Computed values

Crystal  Case  Functional  Remark  ¹⁷O C_Q [MHz]
am-InGaZnO4  O atom (bonded to 3 In and 1 Zn; 2.82 Å from the defect) at an O vacancy holding one H (charge -1; as H on metal; the missing O was bonded to 1 In and 2 Zn; nearest metals Zn at 1.9 Å, In at 2.2 Å, Zn at 2.4 Å, Ga at 3.0 Å and Zn at 3.5 Å)  HSE06 on r2SCAN geometries  such values missed their lab check; a learned potential made the glass; metals trap two of the electrons, and in HSE06 such forms are almost never as stable as charge +1  3.39